[DD-RSH-CAM] Pb2ZrTiO6 [R3m], Au on Zr's site (remark: this charge state isn't settled): distance from the Au atom to its nearest neighbour, O (charge +4) = 1.93 Å, displacement of the Au atom from the lattice site (charge +4) = 0.33 Å, distance from the Au atom to its nearest neighbour, O (charge +3) = 1.94 Å, displacement of the Au atom from the lattice site (charge +3) = 0.30 Å, distance from the Au atom to its nearest neighbour, O (charge +1) = 1.93 Å, displacement of the Au atom from the lattice site (charge +1) = 0.32 Å